a single Mo adatom on Mo(110) with Cu in a quarter of its top layer by r2SCAN+rVV10 (remark: this method missed its lab check on metal adatoms; the added element's arrangement is assumed) → adatom adsorption energy E_ads (gas-phase atom as zero, negative if bound) -4.694 eV